Calculated properties

GaN (gallium nitride), point defect Asᵢ, in the q = +3 charge state; DFT-PBEsol (remark: rough, as an atom is too loosely held to be harmonic); As–N stretching force constant for the nearest N atom: 17.7 eV/Å²; As–N stretching force constant for the 2nd nearest N atom: 2.3 eV/Å²; As–N stretching force constant for the 3rd nearest N atom: 0.2 eV/Å²; As–N stretching force constant for the 4th nearest N atom: -0.2 eV/Å²; spring constant along the As–Ga axis for each of the 2 nearest Ga atoms: 8.1 eV/Å²; As–Ga stretching force constant for the 3rd nearest Ga atom: 8.2 eV/Å²
AlN (aluminum nitride), point defect Ir_Al, charge -2, spin 1, about C3v symmetry, nucleus: Al with 4 N at 1.82 to 1.91 Å, 3.48 Å from the atom with the most spin, mean of 3 alike; PBEsol on HSE06 geometries (remark: the isotropic part lacks core polarization); isotropic hyperfine parameter a for ²⁷Al: -2.53 MHz; axial part b of the aluminum-27 hyperfine interaction (A∥ = A_iso + 2b): 0.30 MHz
grain boundary diffusion of Nb in bcc Mo along the Σ3(112)[1-10] symmetric tilt boundary; DFT (r2SCAN) (remark: this method missed its lab check); E_m(Nb_Mo–V_Mo) along [1-10]: 1.51 eV; E_m(Nb_Mo–V_Mo) along [11-1]: 1.43 eV
(101)-oriented α-cristobalite SiO₂ with a single-silanol surface concentration of 4.9 × 10¹⁴ cm⁻², O atom (in C4H13N2O3Si; bonded to O and C) of the adsorbed product of the step O-SiH(NMe2)2* + O3 → O-SiH(NMe2)(NMeCH2-OOOH)* (earlier: SiH(NMe2)3 binds at O-H and loses NMe2 as HNMe2), at a coverage of 0.61/nm²; HSE06 ΔSCF on r2SCAN+rVV10 geometries (remark: its lab check passed, but had no case like this; the product may have lower forms; less sure, as electrons probably drifted into a level that the hole pulls down); E_B(O 1s) (adsorbate-free surface E_vac = 0, calibrated to one experimental line): 539.08 eV; binding energy offset of the oxygen 1s photoemission peak from the substrate's own peak: 1.12 eV
gaseous In(MeCp)Me2, name: dimethyl(methylcyclopentadienyl)indium; binary-encounter-Bethe (BEB) theory on G0W0 levels//ωB97X-D3(BJ) (remark: not checked against measurements); total electron-impact ionization cross section Q_ion(8 eV): 0.0385 Å²; total electron-impact ionization cross section Q_ion(10 eV): 1.03 Å²; total electron-impact ionization cross section Q_ion(12 eV): 2.29 Å²; total electron-impact ionization cross section Q_ion(15 eV): 5.26 Å²; total electron-impact ionization cross section Q_ion(20 eV): 11.1 Å²; total electron-impact ionization cross section Q_ion(30 eV): 19.4 Å²
the reaction Ni(Me-amd)2(g) + 8 O3(g) → Ni(s) + 4 CO2(g) + 4 HCN(g) + 7 H2(g) + 8 O2(g), Me-amd: N,N'-dimethylacetamidinate; optB88-vdW//rev-vdW-DF2 (remark: this method missed its lab check, putting depositions too far uphill); electronic energy of reaction: -20.33 eV; ΔG at 200 °C with each gas at 1 bar: -30.93 eV; ΔG at 300 °C with each gas at 1 bar: -32.82 eV; ΔG at 400 °C with each gas at 1 bar: -34.71 eV
2×1-reconstructed Si₀.₅Ge₀.₅(100) surface, one Cl per dimer atom, etch step (*Si)GeCl3 + Cl(g) → *Si• + GeCl4(g) (Cl• breaking the last Ge-Si back bond, from the Ge side; once the site has reacted with 2 Cl2), Ge site, starting bonds (Å): Cl 2.17, Cl 2.17, Cl 2.17, Si 2.52, cell 1.22 nm²; RPBE//r2SCAN+rVV10 (remark: not checked against measurements; includes the strain of a crowded layer; one random arrangement of the alloy; without the halogen atom's spin-orbit coupling); adsorption energy of the reactant in the initial state, negative when bound: -0.12 eV; E_rxn, isolated reactants to isolated products: -4.85 eV
rhombohedral bismuth(III) selenide (No. 166), point defect Au_Bi; G0W0 from r2SCAN + r2SCAN+rVV10 relaxation energies (remark: spin-orbit coupling matters here, and is left out; less sure for a partly filled d or f shell; not converged with the cell's size; not checked against measurements); transition level ε(2-/0) measured from the VBM: 0.20 eV
an extra In atom in amorphous W2C, relaxed from the largest voids, mean over sites; DFT (r2SCAN) (remark: a learned potential made the glass); Bader charge of In at rest: 0.38 e; Bader atomic volume of In in the relaxed resting position: 15.8 Å³; In magnetic moment at the energy minimum: 0 Bohr magnetons; first-neighbour distance of the In atom at its local energy minimum: 2.37 Å
monoclinic zirconium dioxide, point defect Cu_Zr, total magnetic moment 1 μB for q = 0 and 0 μB for q = -1; HISS (remark: the spin is unsure); generalized coordinate change ΔQ, charge states 0/-1: 2.87 amu^½ Å; maximum atomic displacement between charge states 0 and -1: 0.19 Å
interstitial Ta atom in amorphous hydrogenated silicon nitride, a-SiN:H, containing 20 at.% H, defect charge +4, E_F at mid-gap, mean over cells (lowest-energy site in each); PBEsol on r2SCAN geometries (remark: not checked against measurements; the glass is a bond-switching model; the guest binds to a flaw of the glass in some cells); heat of solution relative to bulk Ta: 6.11 eV; solution energy referenced to the isolated Ta atom: -2.82 eV
β-Si₃N₄(0001) covered with NH₂ (6.0 nm⁻²) and NH (6.0 nm⁻²), band of the Si-N stretch of NH2 bonded to Si (2 modes per cell) at the reacting site before the step N-H* + SiMe3Cl → N-SiMe2Cl* + CH4, lateral cell size 1.5 nm²; r2SCAN+rVV10 (remark: such values missed their lab check in r2SCAN+rVV10); lowest harmonic frequency in the band: 834 cm⁻¹; position of the band's highest-lying mode in the harmonic approximation: 842 cm⁻¹; harmonic frequency (E ⊥ surface): 842 cm⁻¹; ν̃_harm for in-plane polarised light: 836 cm⁻¹
overall reaction MoI₄(g) + 10/3 SiH₃CH₃(g) -> MoSi₂(s) + 4/3 SiI₃CH₃(g) + 4 H₂(g) + 2 CH₄(g); ωB97M(2) with measured sublimation enthalpies and rev-vdW-DF2's formation energy of the solid (remark: the same calculation in ωB97M-V missed its lab check); enthalpy change of the reaction at 298 K: -4.71 eV
gas-phase WO₂Cl₂ + HN(CH₃)₂ ⟶ WO₂(N(CH₃)₂)Cl + HCl; transition-state theory with Eckart tunneling on ωB97M-V//ωB97X-D3(BJ) (remark: this method missed its lab check on rates); base-10 logarithm of the high-pressure-limit probability of reaction per collision at 100 °C: -10.8; base-10 logarithm of the high-pressure-limit probability of reaction per collision at 200 °C: -9.7; base-10 logarithm of the high-pressure-limit probability of reaction per collision at 300 °C: -8.9; base-10 logarithm of the high-pressure-limit probability of reaction per collision at 400 °C: -8.3
amorphous GaF₃ (a-GaF₃), ligand transfer F* + SiHCl(CH3)2 → Cl* + SiHF(CH3)2, which hands Cl to a top Ga atom (originally bonded to 5 F), lateral cell area of 1.39 nm²; RPBE//r2SCAN+rVV10 (remark: r2SCAN+rVV10 missed its lab check on barriers; one site of one small amorphous model); E(TS) − E(adsorbed state): 0.42 eV; transition-state energy vs. reactants at infinite separation: 0.50 eV; reverse activation barrier relative to the adsorbed products: 0.73 eV
hydroxyl-terminated hexagonal La₂O₃(0001) with a surface OH density of 10.0 nm⁻², band of the Mo-O stretch of O bonded to three La and Mo (mixed with the symmetric La-O stretch of O bonded to three La and Mo; one mode per cell) at the reacting site after the step O-H* + MoO2Cl2 → O-MoO2Cl* + HCl, lateral cell size 1.2 nm²; DFT-PBEsol (remark: not checked against measurements; one of several forms of this termination; the product may have lower forms); absolute IR intensity A per cell (E-field perpendicular to the surface): 66 km/mol